First-principles data

r2SCAN meta-GGA run on ZrIr4Si2 (zirconium iridium silicide) (Pnma) finished: average QTAIM atomic volume of Zr = 11.9 Å³, average QTAIM atomic volume of Ir = 18.4 Å³, average QTAIM atomic volume of Si = 8.1 Å³
r2SCAN meta-GGA run on YAg2O4 (yttrium silver oxide) (C2/c) finished: electron effective mass at 2° from the c axis = 1.6 mₑ, me* at 2° from the (100) plane normal = 2.3 mₑ, electron effective mass me* along the b direction = 3.3 mₑ
r2SCAN meta-GGA run on Mg4HfAg5 intermetallic (P4/mmm) finished: volume magnetization μ0M = 0.042 T, P(EF) = 11 %
r2SCAN meta-GGA run on Y3RuAu2 intermetallic (P4/mmm) finished: maximum ρλ over the transport axes = 13.4 ×10⁻¹⁶ Ω m²
r2SCAN meta-GGA run on KInCl2 (potassium indium chloride) (P4/mmm) finished: bandgap (r2SCAN, SOC not included) = 1.82 eV
r2SCAN+rVV10 shifted to the HSE06 gap run on C14H10BrN3 (Cc) finished: refractive index for 589 nm light polarised at an angle of 40° to the a-axis = 1.61, refractive index nb at 589 nm = 2.27, principal index of refraction at λ = 589 nm with vibration direction 45° from c = 2.50
r2SCAN meta-GGA run on Ba3CaIr2O9 (P-3m1) finished: average QTAIM atomic volume of Ba = 22.0 Å³, average QTAIM atomic volume of Ca = 10.5 Å³, average QTAIM atomic volume of Ir = 11.1 Å³, average QTAIM atomic volume of O = 12.4 Å³
r2SCAN meta-GGA run on Tl2Pd3(P2O7)2 (Imma) finished: P 3p PDOS per atom integrated over occupied states = 1.1, centroid of the occupied P 3p PDOS (E_VBM = 0) = -6.51 eV, O 2p PDOS per atom integrated over occupied states = 5.0, centroid of the occupied O 2p PDOS (E_VBM = 0) = -4.26 eV
r2SCAN meta-GGA run on Ba2SrZn9 intermetallic (R-3m) finished: Re(ε) at 633 nm = -3.5, optical dielectric constant (imaginary part, 633 nm) = 18
r2SCAN meta-GGA run on Ca3IrIn (Fmmm) finished: maximum ρλ over the transport axes = 27.5 ×10⁻¹⁶ Ω m²
r2SCAN meta-GGA run on Cu3Nb2O8 (copper niobium oxide) (P-1) finished: effective mass of electrons = 7.40 mₑ
r2SCAN shifted to the HSE06 gap run on zinc borate phosphate (P-6) finished: absorption threshold for vertical transitions at α = 1 μm⁻¹ = 6.09 eV, calculated optical absorption onset relative to Eg = 0.91 eV, absorption threshold for vertical transitions at α = 10 μm⁻¹ = 7.14 eV, absorption coefficient at 589 nm from direct transitions = 0.00 per μm, ideal PCE at 0.5 μm absorber thickness (direct transitions only) = 0.0 %
HSE06 hybrid DFT run on Sm2PuN4 (samarium plutonium nitride) (Pbam) (remark: 4f levels left out) finished: calculated electronic band gap = 2.03 eV
r2SCAN+U run on NaTiVCl6 (sodium titanium vanadium chloride) (C2/c) finished: magnetic moment per atom = 0.44 Bohr magnetons per atom
r2SCAN+U run on Cs3V4O8(TeO3)2Cl (Pnnm) finished: convex hull distance ΔE_hull = 0.0 meV per atom, mass density = 4.08 g/cm³, formation energy E_f calculated with spin–orbit coupling (SOC) = -2.131 eV atom⁻¹
r2SCAN meta-GGA run on Ba2ZrTiN4 (barium zirconium titanium nitride) (P4mm) finished: effective mass of electrons in the (001) plane = 0.24 mₑ
r2SCAN meta-GGA run on NaOsAsO6 (C2) finished: average QTAIM charge of Na = 0.91 e, average QTAIM charge of Os = 2.57 e, average QTAIM charge of As = 2.78 e, average QTAIM charge of O = -1.04 e
r2SCAN meta-GGA run on AgPuO4 (silver plutonium oxide) (Cmmm) finished: magnetic moment per atom = 0.00 Bohr magnetons per atom
r2SCAN+rVV10 run on C16H18Cl2N4 (P-1) finished: average QTAIM charge of C = 0.28 e, average QTAIM charge of H = 0.04 e, average QTAIM charge of N = -1.19 e, average QTAIM charge of Cl = -0.24 e
r2SCAN meta-GGA run on La2ScRh4P3 (P-4m2) finished: elastic modulus c11 = 205 GPa, elastic modulus c12 = 115 GPa, elastic modulus c13 = 118 GPa, elastic modulus c33 = 189 GPa, elastic modulus c44 = 47.4 GPa, elastic modulus c66 = 91.9 GPa
r2SCAN meta-GGA run on Li2PtP (lithium platinum phosphide) (R3m) finished: Drude plasma frequency = 5.92 eV, root-mean-square Fermi velocity = 8.51 ×10⁵ m/s, interconnect figure of merit ρλ = 12.9 ×10⁻¹⁶ Ω m², lowest Drude plasma frequency = 1.37 eV, largest principal plasma frequency = 7.19 eV, resistivity–mean free path product along the best axis = 8.83 ×10⁻¹⁶ Ω m²
r2SCAN meta-GGA run on Ca2ThPuN4 (calcium thorium plutonium nitride) (P2/m) finished: minimum Pu–N interatomic distance = 2.39 angstrom, minimum Th–N interatomic distance = 2.45 angstrom, minimum Ca–N interatomic distance = 2.58 angstrom
r2SCAN+U shifted to the HSE06 gap run on UTiF7 (uranium titanium fluoride) (P21) finished: refractive index n for 589 nm light polarised normal to (001) = 1.60, refractive index nb at 589 nm = 1.75, refractive index n along [100] at λ = 589 nm = 1.78
r2SCAN meta-GGA run on NbVW4Mo2 (P-4m2) finished: unscreened plasma energy of the conduction electrons = 6.98 eV, energy of the lowest-lying plasmon = 10.88 eV, plasmonic figure of merit −ε′/ε″ at 633 nm = 0.06, solar absorptance of an opaque sample = 36 %, T_lum (film thickness 10 nm) = 18 %, spectral width of the indefinite-permittivity range = 0.00 eV